{"compound": "gas-phase dissociation thd → (CH3)3CCCHC(O)C(CH3)3 + O", "system": "parent molecule: the neutral radical of the 2,2,6,6-tetramethyl-3,5-heptanedionato ligand", "method": "ωB97M-V//ωB97X-D3(BJ)", "remark": "not checked against measurements", "bond dissociation energy at 0 K [eV]": 5.41}
{"compound": "low-density a-InGaZnO₄ model with ρ = 4.75 g·cm⁻³", "system": "In atom (with a share of the trapped electrons; neighbours O at 2.15 and 2.28 Å; nearest metal In at 3.42 Å; 3.87 Å from the defect) at an O vacancy holding one H (charge -1; as H on metal; the missing O was bonded to 1 Ga and 2 Zn; nearest metals Ga at 1.8 Å, Zn at 2.3 Å, Zn at 2.7 Å, In at 3.1 Å and Ga at 3.8 Å)", "method": "r2SCAN ΔSCF", "remark": "not checked against measurements; a learned potential made the glass; metals trap two of the electrons, and in HSE06 such forms are almost never as stable as charge +1; without the cell's charged background, about 0.2 eV higher per unit of positive charge", "In 3d binding energy relative to the average for indium in the defect-free film [eV]": -0.33}
{"compound": "reconstructed, F-bearing fluorinated wurtzite ZnO(101̄0) after substitution of F for O (1.5 O sites per nm², 2 F per site)", "system": "reaction O(surface) + 2 HF(g) → 2 F(surface) + H2O(g), 1.34 nm² slab cell", "method": "r2SCAN+rVV10", "remark": "not checked against measurements; a rebuilt layer, which a real surface needn't reach", "average ΔE of reaction over the coverage range from zero to the present coverage [eV]": -1.66, "incremental reaction energy, averaged from 0.7 per nm² up to this coverage [eV]": -1.60}
{"compound": "gas-phase dissociation ZnMe2(NMe3)⁺ → ZnMe(NMe3) + CH3⁺", "method": "ωB97M-V//ωB97X-D3(BJ)", "remark": "not checked against measurements", "ΔE of dissociation at 0 K [eV]": 5.40}
{"compound": "H-transfer step from adsorbed SiHCH₃ to the Ru(0001) surface, SiHCH₃* → SiCH₃* + H*", "method": "harmonic transition-state theory on optB88-vdW//rev-vdW-DF2", "remark": "the same calculation in rev-vdW-DF2 missed its lab check on barriers", "lg(k_rev/s⁻¹) at 300 °C, site-normalised, unit coverages": 11.0}
{"compound": "BHN(C(CH₃)(NCH₃))(CH₃)* → BN(C(CH₃)(NCH₃))(CH₃)* + H* on the Co(0001) surface", "method": "RPBE//rev-vdW-DF2", "remark": "the top lies below the separated reactants or products", "reaction barrier measured from the adsorbed reactant [eV]": -0.61}
{"compound": "ZrSiO4", "space_group": "I41/amd", "system": "interstitial K", "method": "DD-RSH-CAM", "nearest-neighbour K–O distance, charge state +1 [Å]": 2.22, "nearest-neighbour K–O distance, charge state 0 [Å]": 2.24}
{"compound": "AlCl₂ on the mixed aluminum/rhodium-terminated RhAl (110) surface", "method": "optB88-vdW//rev-vdW-DF2", "remark": "the same calculation in rev-vdW-DF2 missed its lab check", "formation energy relative to Al(s), HCl(g) and H₂(g) [eV]": -4.04}